Computed values

Compound & Space group & Functional & Remark & Result & experiment \\
\hline
monoclinic Cu2 S5 Sr2 Zr1 & #12 & r2SCAN+rVV10 & - & a-axis lattice thermal conductivity at 300 K (r2SCAN, phonon BTE) 1.65 W m-1 K-1; κ_ph(300 K) parallel to b from the Peierls–Boltzmann equation at the r²SCAN level 3.34 W m-1 K-1; lattice thermal conductivity along the c axis at 300 K (BTE, r2SCAN) 1.50 W m-1 K-1; phonon mean-free-path at a normalised accumulated thermal conductivity of 0.5 at 300 K (Peierls–Boltzmann equation, r²SCAN) 13.5 nm; mean κ_lat at 300 K with no phonon–isotope scattering (r2SCAN phonon BTE) 2.17 W m-1 K-1; fractional four-phonon contribution to the inverse lifetime of heat-carrying phonons at 300 K from Boltzmann transport theory at the r2SCAN level 14.2 % & - \\
orthorhombic As3 In5 S3 & #25 & r2SCAN+rVV10 & - & a-axis lattice thermal conductivity at 300 K (r2SCAN, phonon BTE) 6.33 W m-1 K-1; κ_ph(300 K) parallel to b from the Peierls–Boltzmann equation at the r²SCAN level 2.32 W m-1 K-1; lattice thermal conductivity along the c axis at 300 K (BTE, r2SCAN) 3.33 W m-1 K-1; phonon mean-free-path at a normalised accumulated thermal conductivity of 0.5 at 300 K (Peierls–Boltzmann equation, r²SCAN) 65.4 nm; mean κ_lat at 300 K with no phonon–isotope scattering (r2SCAN phonon BTE) 4.01 W m-1 K-1; fractional four-phonon contribution to the inverse lifetime of heat-carrying phonons at 300 K from Boltzmann transport theory at the r2SCAN level 33.0 % & - \\
orthorhombic Ge1 Te3 Zr1 & #62 & r2SCAN+rVV10 & - & a-axis lattice thermal conductivity at 300 K (r2SCAN, phonon BTE) 0.56 W m-1 K-1; κ_ph(300 K) parallel to b from the Peierls–Boltzmann equation at the r²SCAN level 3.76 W m-1 K-1; lattice thermal conductivity along the c axis at 300 K (BTE, r2SCAN) 0.47 W m-1 K-1; phonon mean-free-path at a normalised accumulated thermal conductivity of 0.5 at 300 K (Peierls–Boltzmann equation, r²SCAN) 15.4 nm; fractional four-phonon contribution to the inverse lifetime of heat-carrying phonons at 300 K from Boltzmann transport theory at the r2SCAN level 9.3 %; largest principal value of the r2SCAN BTE lattice thermal conductivity tensor at 300 K 3.76 W m-1 K-1 & - \\
tetragonal Cu1 Ga2 Li1 Te4 & #82 & r2SCAN+rVV10 & - & a-axis lattice thermal conductivity at 300 K (r2SCAN, phonon BTE) 7.69 W m-1 K-1; κ_ph(300 K) parallel to b from the Peierls–Boltzmann equation at the r²SCAN level 7.69 W m-1 K-1; lattice thermal conductivity along the c axis at 300 K (BTE, r2SCAN) 7.90 W m-1 K-1; phonon mean-free-path at a normalised accumulated thermal conductivity of 0.5 at 300 K (Peierls–Boltzmann equation, r²SCAN) 177.7 nm; mean κ_lat at 300 K with no phonon–isotope scattering (r2SCAN phonon BTE) 7.92 W m-1 K-1; fractional four-phonon contribution to the inverse lifetime of heat-carrying phonons at 300 K from Boltzmann transport theory at the r2SCAN level 17.0 % & - \\
ZnSb2 & I4122 & r2SCAN+rVV10 & without scattering by electrons & a-axis lattice thermal conductivity at 300 K (r2SCAN, phonon BTE) 1.96 W m-1 K-1; κ_ph(300 K) parallel to b from the Peierls–Boltzmann equation at the r²SCAN level 1.96 W m-1 K-1; lattice thermal conductivity along the c axis at 300 K (BTE, r2SCAN) 2.71 W m-1 K-1; mean κ_lat at 300 K with no phonon–isotope scattering (r2SCAN phonon BTE) 2.22 W m-1 K-1; largest principal value of the r2SCAN BTE lattice thermal conductivity tensor at 300 K 2.71 W m-1 K-1 & - \\
trigonal In1 Pt2 Se3 & #164 & r2SCAN+rVV10 & without scattering by electrons; metallic, and in good metals electrons carry most of the heat; the lattice part leaves out scattering by electrons, so may be too high & a-axis lattice thermal conductivity at 300 K (r2SCAN, phonon BTE) 3.43 W m-1 K-1; κ_ph(300 K) parallel to b from the Peierls–Boltzmann equation at the r²SCAN level 3.43 W m-1 K-1; lattice thermal conductivity along the c axis at 300 K (BTE, r2SCAN) 1.47 W m-1 K-1; mean κ_lat at 300 K with no phonon–isotope scattering (r2SCAN phonon BTE) 2.82 W m-1 K-1; largest principal value of the r2SCAN BTE lattice thermal conductivity tensor at 300 K 3.43 W m-1 K-1 & - \\
hexagonal Au1 O2 Y1 & #194 & r2SCAN & - & a-axis lattice thermal conductivity at 300 K (r2SCAN, phonon BTE) 9.05 W m-1 K-1; κ_ph(300 K) parallel to b from the Peierls–Boltzmann equation at the r²SCAN level 9.05 W m-1 K-1; lattice thermal conductivity along the c axis at 300 K (BTE, r2SCAN) 8.93 W m-1 K-1; phonon mean-free-path at a normalised accumulated thermal conductivity of 0.5 at 300 K (Peierls–Boltzmann equation, r²SCAN) 28.4 nm; mean κ_lat at 300 K with no phonon–isotope scattering (r2SCAN phonon BTE) 9.02 W m-1 K-1; fractional four-phonon contribution to the inverse lifetime of heat-carrying phonons at 300 K from Boltzmann transport theory at the r2SCAN level 13.0 % & - \\
tetragonal As4 Cd2 Si1 Sn1 & #82 & r2SCAN & - & a-axis lattice thermal conductivity at 300 K (r2SCAN, phonon BTE) 6.37 W m-1 K-1; κ_ph(300 K) parallel to b from the Peierls–Boltzmann equation at the r²SCAN level 6.37 W m-1 K-1; lattice thermal conductivity along the c axis at 300 K (BTE, r2SCAN) 5.86 W m-1 K-1; phonon mean-free-path at a normalised accumulated thermal conductivity of 0.5 at 300 K (Peierls–Boltzmann equation, r²SCAN) 220.3 nm; mean κ_lat at 300 K with no phonon–isotope scattering (r2SCAN phonon BTE) 6.29 W m-1 K-1; fractional four-phonon contribution to the inverse lifetime of heat-carrying phonons at 300 K from Boltzmann transport theory at the r2SCAN level 13.0 % & - \\
monoclinic Ba1 S3 Sn2 & #11 & r2SCAN+rVV10 & - & a-axis lattice thermal conductivity at 300 K (r2SCAN, phonon BTE) 0.99 W m-1 K-1; κ_ph(300 K) parallel to b from the Peierls–Boltzmann equation at the r²SCAN level 0.91 W m-1 K-1; lattice thermal conductivity along the c axis at 300 K (BTE, r2SCAN) 0.92 W m-1 K-1; phonon mean-free-path at a normalised accumulated thermal conductivity of 0.5 at 300 K (Peierls–Boltzmann equation, r²SCAN) 28.4 nm; mean κ_lat at 300 K with no phonon–isotope scattering (r2SCAN phonon BTE) 0.94 W m-1 K-1; fractional four-phonon contribution to the inverse lifetime of heat-carrying phonons at 300 K from Boltzmann transport theory at the r2SCAN level 11.2 % & - \\
monoclinic Lu1 S3 Sb1 & #11 & r2SCAN+D4 & - & a-axis lattice thermal conductivity at 300 K (r2SCAN, phonon BTE) 5.27 W m-1 K-1; κ_ph(300 K) parallel to b from the Peierls–Boltzmann equation at the r²SCAN level 7.73 W m-1 K-1; lattice thermal conductivity along the c axis at 300 K (BTE, r2SCAN) 0.93 W m-1 K-1; fractional four-phonon contribution to the inverse lifetime of heat-carrying phonons at 300 K from Boltzmann transport theory at the r2SCAN level 4.4 %; phonon mean-free-path at a normalised accumulated thermal conductivity of 0.5 at 300 K (Peierls–Boltzmann equation, r²SCAN) 54.4 nm; mean κ_lat at 300 K with no phonon–isotope scattering (r2SCAN phonon BTE) 4.66 W m-1 K-1 & - \\
NdAsO4 & I41/a & r2SCAN & - & a-axis lattice thermal conductivity at 300 K (r2SCAN, phonon BTE) 9.42 W m-1 K-1; κ_ph(300 K) parallel to b from the Peierls–Boltzmann equation at the r²SCAN level 9.42 W m-1 K-1; lattice thermal conductivity along the c axis at 300 K (BTE, r2SCAN) 6.83 W m-1 K-1; phonon mean-free-path at a normalised accumulated thermal conductivity of 0.5 at 300 K (Peierls–Boltzmann equation, r²SCAN) 41.9 nm; mean κ_lat at 300 K with no phonon–isotope scattering (r2SCAN phonon BTE) 8.65 W m-1 K-1; fractional four-phonon contribution to the inverse lifetime of heat-carrying phonons at 300 K from Boltzmann transport theory at the r2SCAN level 2.8 % & - \\
CdGeP2 chalcopyrite & - & r2SCAN+rVV10 & - & a-axis lattice thermal conductivity at 300 K (r2SCAN, phonon BTE) 14.25 W m-1 K-1; κ_ph(300 K) parallel to b from the Peierls–Boltzmann equation at the r²SCAN level 14.25 W m-1 K-1; lattice thermal conductivity along the c axis at 300 K (BTE, r2SCAN) 13.67 W m-1 K-1; phonon mean-free-path at a normalised accumulated thermal conductivity of 0.5 at 300 K (Peierls–Boltzmann equation, r²SCAN) 322.2 nm; mean κ_lat at 300 K with no phonon–isotope scattering (r2SCAN phonon BTE) 14.58 W m-1 K-1; fractional four-phonon contribution to the inverse lifetime of heat-carrying phonons at 300 K from Boltzmann transport theory at the r2SCAN level 12.7 % & thermal conductivity 11 W/(m K) (298 K), thermal conductivity 0.11 W/(cm K), or 11 W/(m K) (polycrystal, 298.2 K, n-type, stoichiometric) \\
rhombohedral C1 Mg1 N2 & #166 & r2SCAN & - & a-axis lattice thermal conductivity at 300 K (r2SCAN, phonon BTE) 22.89 W m-1 K-1; κ_ph(300 K) parallel to b from the Peierls–Boltzmann equation at the r²SCAN level 22.89 W m-1 K-1; lattice thermal conductivity along the c axis at 300 K (BTE, r2SCAN) 26.77 W m-1 K-1; phonon mean-free-path at a normalised accumulated thermal conductivity of 0.5 at 300 K (Peierls–Boltzmann equation, r²SCAN) 21.4 nm; mean κ_lat at 300 K with no phonon–isotope scattering (r2SCAN phonon BTE) 25.09 W m-1 K-1; fractional four-phonon contribution to the inverse lifetime of heat-carrying phonons at 300 K from Boltzmann transport theory at the r2SCAN level 28.8 % & - \\
CuCdGaS3 & Cm & r2SCAN & - & a-axis lattice thermal conductivity at 300 K (r2SCAN, phonon BTE) 5.70 W m-1 K-1; κ_ph(300 K) parallel to b from the Peierls–Boltzmann equation at the r²SCAN level 7.25 W m-1 K-1; lattice thermal conductivity along the c axis at 300 K (BTE, r2SCAN) 5.45 W m-1 K-1; phonon mean-free-path at a normalised accumulated thermal conductivity of 0.5 at 300 K (Peierls–Boltzmann equation, r²SCAN) 121.7 nm; mean κ_lat at 300 K with no phonon–isotope scattering (r2SCAN phonon BTE) 6.33 W m-1 K-1; fractional four-phonon contribution to the inverse lifetime of heat-carrying phonons at 300 K from Boltzmann transport theory at the r2SCAN level 18.5 % & - \\
rhombohedral Ga3 O7 V1 & #160 & r2SCAN & - & a-axis lattice thermal conductivity at 300 K (r2SCAN, phonon BTE) 4.34 W m-1 K-1; κ_ph(300 K) parallel to b from the Peierls–Boltzmann equation at the r²SCAN level 4.34 W m-1 K-1; lattice thermal conductivity along the c axis at 300 K (BTE, r2SCAN) 4.10 W m-1 K-1; phonon mean-free-path at a normalised accumulated thermal conductivity of 0.5 at 300 K (Peierls–Boltzmann equation, r²SCAN) 27.6 nm; mean κ_lat at 300 K with no phonon–isotope scattering (r2SCAN phonon BTE) 4.27 W m-1 K-1; fractional four-phonon contribution to the inverse lifetime of heat-carrying phonons at 300 K from Boltzmann transport theory at the r2SCAN level 29.2 % & - \\
tetragonal Hg1 Mg2 Te4 Zn1 & #121 & r2SCAN+rVV10 & - & a-axis lattice thermal conductivity at 300 K (r2SCAN, phonon BTE) 2.08 W m-1 K-1; κ_ph(300 K) parallel to b from the Peierls–Boltzmann equation at the r²SCAN level 2.08 W m-1 K-1; lattice thermal conductivity along the c axis at 300 K (BTE, r2SCAN) 1.62 W m-1 K-1; phonon mean-free-path at a normalised accumulated thermal conductivity of 0.5 at 300 K (Peierls–Boltzmann equation, r²SCAN) 43.3 nm; mean κ_lat at 300 K with no phonon–isotope scattering (r2SCAN phonon BTE) 1.96 W m-1 K-1; fractional four-phonon contribution to the inverse lifetime of heat-carrying phonons at 300 K from Boltzmann transport theory at the r2SCAN level 26.8 % & - \\
rhombohedral Bi1 S3 Sc1 & #161 & r2SCAN & - & a-axis lattice thermal conductivity at 300 K (r2SCAN, phonon BTE) 2.09 W m-1 K-1; κ_ph(300 K) parallel to b from the Peierls–Boltzmann equation at the r²SCAN level 2.09 W m-1 K-1; lattice thermal conductivity along the c axis at 300 K (BTE, r2SCAN) 2.58 W m-1 K-1; phonon mean-free-path at a normalised accumulated thermal conductivity of 0.5 at 300 K (Peierls–Boltzmann equation, r²SCAN) 53.8 nm; mean κ_lat at 300 K with no phonon–isotope scattering (r2SCAN phonon BTE) 2.26 W m-1 K-1; fractional four-phonon contribution to the inverse lifetime of heat-carrying phonons at 300 K from Boltzmann transport theory at the r2SCAN level 9.8 % & - \\
rhombohedral LaGaO3 & - & r2SCAN & - & a-axis lattice thermal conductivity at 300 K (r2SCAN, phonon BTE) 3.11 W m-1 K-1; κ_ph(300 K) parallel to b from the Peierls–Boltzmann equation at the r²SCAN level 3.11 W m-1 K-1; lattice thermal conductivity along the c axis at 300 K (BTE, r2SCAN) 4.09 W m-1 K-1; phonon mean-free-path at a normalised accumulated thermal conductivity of 0.5 at 300 K (Peierls–Boltzmann equation, r²SCAN) 2.9 nm; mean κ_lat at 300 K with no phonon–isotope scattering (r2SCAN phonon BTE) 3.44 W m-1 K-1; fractional four-phonon contribution to the inverse lifetime of heat-carrying phonons at 300 K from Boltzmann transport theory at the r2SCAN level 18.3 % & - \\
BaAu2GeSe4 & I222 & r2SCAN+rVV10 & - & a-axis lattice thermal conductivity at 300 K (r2SCAN, phonon BTE) 1.45 W m-1 K-1; κ_ph(300 K) parallel to b from the Peierls–Boltzmann equation at the r²SCAN level 0.47 W m-1 K-1; lattice thermal conductivity along the c axis at 300 K (BTE, r2SCAN) 1.02 W m-1 K-1; phonon mean-free-path at a normalised accumulated thermal conductivity of 0.5 at 300 K (Peierls–Boltzmann equation, r²SCAN) 9.8 nm; mean κ_lat at 300 K with no phonon–isotope scattering (r2SCAN phonon BTE) 0.99 W m-1 K-1; fractional four-phonon contribution to the inverse lifetime of heat-carrying phonons at 300 K from Boltzmann transport theory at the r2SCAN level 14.7 % & - \\
orthorhombic Ge1 Li2 O3 & #36 & r2SCAN & - & a-axis lattice thermal conductivity at 300 K (r2SCAN, phonon BTE) 9.83 W m-1 K-1; κ_ph(300 K) parallel to b from the Peierls–Boltzmann equation at the r²SCAN level 12.01 W m-1 K-1; lattice thermal conductivity along the c axis at 300 K (BTE, r2SCAN) 17.14 W m-1 K-1; phonon mean-free-path at a normalised accumulated thermal conductivity of 0.5 at 300 K (Peierls–Boltzmann equation, r²SCAN) 49.8 nm; mean κ_lat at 300 K with no phonon–isotope scattering (r2SCAN phonon BTE) 13.33 W m-1 K-1; fractional four-phonon contribution to the inverse lifetime of heat-carrying phonons at 300 K from Boltzmann transport theory at the r2SCAN level 6.1 % & - \\
rhombohedral Sn2 Te3 & #166 & r2SCAN+rVV10 & without scattering by electrons; metallic, and in good metals electrons carry most of the heat; the lattice part leaves out scattering by electrons, so may be too high & a-axis lattice thermal conductivity at 300 K (r2SCAN, phonon BTE) 2.15 W m-1 K-1; κ_ph(300 K) parallel to b from the Peierls–Boltzmann equation at the r²SCAN level 2.15 W m-1 K-1; lattice thermal conductivity along the c axis at 300 K (BTE, r2SCAN) 0.63 W m-1 K-1; mean κ_lat at 300 K with no phonon–isotope scattering (r2SCAN phonon BTE) 1.66 W m-1 K-1; largest principal value of the lattice thermal conductivity tensor at 300 K from r²SCAN with van der Waals interactions 2.1 W m-1 K-1 & - \\
trigonal In2 N2 Ti3 Zr1 & #156 & r2SCAN & without scattering by electrons; metallic, and in good metals electrons carry most of the heat; the lattice part leaves out scattering by electrons, so may be too high & a-axis lattice thermal conductivity at 300 K (r2SCAN, phonon BTE) 20.43 W m-1 K-1; κ_ph(300 K) parallel to b from the Peierls–Boltzmann equation at the r²SCAN level 20.43 W m-1 K-1; lattice thermal conductivity along the c axis at 300 K (BTE, r2SCAN) 6.20 W m-1 K-1; mean κ_lat at 300 K with no phonon–isotope scattering (r2SCAN phonon BTE) 16.46 W m-1 K-1; largest principal value of the r2SCAN BTE lattice thermal conductivity tensor at 300 K 20.43 W m-1 K-1 & - \\
CaGa9ZrO15(BO3) & P63/m & r2SCAN & - & a-axis lattice thermal conductivity at 300 K (r2SCAN, phonon BTE) 2.59 W m-1 K-1; κ_ph(300 K) parallel to b from the Peierls–Boltzmann equation at the r²SCAN level 2.59 W m-1 K-1; lattice thermal conductivity along the c axis at 300 K (BTE, r2SCAN) 3.69 W m-1 K-1; phonon mean-free-path at a normalised accumulated thermal conductivity of 0.5 at 300 K (Peierls–Boltzmann equation, r²SCAN) 32.1 nm; mean κ_lat at 300 K with no phonon–isotope scattering (r2SCAN phonon BTE) 3.00 W m-1 K-1; fractional four-phonon contribution to the inverse lifetime of heat-carrying phonons at 300 K from Boltzmann transport theory at the r2SCAN level 6.5 % & - \\
orthorhombic Na2 O2 Pt1 & #71 & r2SCAN & - & a-axis lattice thermal conductivity at 300 K (r2SCAN, phonon BTE) 47.49 W m-1 K-1; κ_ph(300 K) parallel to b from the Peierls–Boltzmann equation at the r²SCAN level 9.68 W m-1 K-1; lattice thermal conductivity along the c axis at 300 K (BTE, r2SCAN) 6.67 W m-1 K-1; phonon mean-free-path at a normalised accumulated thermal conductivity of 0.5 at 300 K (Peierls–Boltzmann equation, r²SCAN) 49.6 nm; mean κ_lat at 300 K with no phonon–isotope scattering (r2SCAN phonon BTE) 21.39 W m-1 K-1; fractional four-phonon contribution to the inverse lifetime of heat-carrying phonons at 300 K from Boltzmann transport theory at the r2SCAN level 12.7 % & - \\